Calculated properties

Formula	Space group	System	Theory	Remark	Result
HfSiO4	I41/amd	N on O's site next to N on O's site, charge 0	r2SCAN	-	Bader charge of Hf (one atom 2.0 Å from the defect's centre) 2.61 e; Bader charge of Si (one atom 2.1 Å from the defect's centre) 3.15 e; Bader charge of Si (one atom 2.2 Å from the defect's centre) 3.15 e; Bader charge of O (mean over 2 atoms 2.5 Å from the defect's centre) -1.48 e; Bader charge of Hf (one atom 2.7 Å from the defect's centre) 2.70 e; Bader charge of O (mean over 2 atoms 2.8 Å from the defect's centre) -1.48 e
hydroxyl-covered monoclinic HfO2(-111) with OH densities of 2.3 nm⁻² (terminal) and 2.3 nm⁻² (bridging)	-	Hf atom (in C8H13HfO; bonded to O and 6 C, and to 2 O of the surface) of the adsorbed product of the step O-H* + Hf(MeCp)2Me(OMe) → O-Hf(MeCp)Me(OMe)* + MeCpH, coverage 0.76 per nm²	r2SCAN on r2SCAN+rVV10 geometries	the product may have lower forms	Bader charge of Hf (ground state) 2.37 e; Bader charge of Hf (with the core hole, counting its charge) 2.36 e; adsorbate's gain of Bader electrons with the core hole (which overstates the charge transfer) 0.37
monoclinic HfO2(010) between Mo(110) electrodes with 5.6 more O per nm²	-	Hf atom (bonded to 6 O at 2.02 to 2.19 Å and 1 Mo at 3.65 Å; 2.0 Å from the defect's centre; 3.1 Å into the monoclinic HfO2(010) from the electrode's outer plane) at an O vacancy (1.9 Å into the monoclinic HfO2(010) from the electrode's outer plane) in a stack	r2SCAN	one small model of the interface	Bader charge of Hf (ground state) 2.54 e; gain of electrons on the atom with a core hole (in the bands within about 1 eV of the Fermi level) 0.37
one Hf atom on a substrate-free 1H-MoSe2 single layer with an isolated Se vacancy in the upper atomic plane of Se	-	where it lands from below	r2SCAN+rVV10	-	Bader charge of Hf 1.34 e; Hirshfeld moment of Hf 1.12 μB; net spin moment 4 μB; shortest Hf-Se distance 2.43 Å; shortest Hf-Mo distance 3.40 Å